{"compound": "Sr2PtTiO6", "space_group": "I4/m, #87", "system": "conduction-band electrons", "method": "HSE06 + SOC", "Seebeck coefficient at 600 K (doping 1e+18 per cm³) [μV/K]": -635, "Seebeck coefficient at 600 K (doping 1e+19 per cm³) [μV/K]": -438, "Seebeck coefficient at 600 K (doping 1e+20 per cm³) [μV/K]": -247, "Seebeck coefficient at 600 K (doping 1e+21 per cm³) [μV/K]": -98}
{"compound": "LiHoGe", "space_group": "P-62m, #189", "system": "conduction-band electrons", "method": "hybrid DFT (HSE06)", "Seebeck coefficient at 600 K (doping 1e+18 per cm³) [μV/K]": -32, "Seebeck coefficient at 600 K (doping 1e+19 per cm³) [μV/K]": -36, "Seebeck coefficient at 600 K (doping 1e+20 per cm³) [μV/K]": -56, "Seebeck coefficient at 600 K (doping 1e+21 per cm³) [μV/K]": -23}
{"compound": "Tl3VO4", "space_group": "Imm2", "system": "holes", "method": "r2SCAN + SOC", "Seebeck coefficient at 600 K (doping 1e+18 per cm³) [μV/K]": 664, "Seebeck coefficient at 600 K (doping 1e+19 per cm³) [μV/K]": 467, "Seebeck coefficient at 600 K (doping 1e+20 per cm³) [μV/K]": 274, "Seebeck coefficient at 600 K (doping 1e+21 per cm³) [μV/K]": 119}
{"compound": "ScTaS4", "space_group": "P2/m, #10", "system": "conduction-band electrons", "method": "HSE06 + SOC", "Seebeck coefficient at 600 K (doping 1e+18 per cm³) [μV/K]": -624, "Seebeck coefficient at 600 K (doping 1e+19 per cm³) [μV/K]": -445, "Seebeck coefficient at 600 K (doping 1e+20 per cm³) [μV/K]": -255, "Seebeck coefficient at 600 K (doping 1e+21 per cm³) [μV/K]": -73}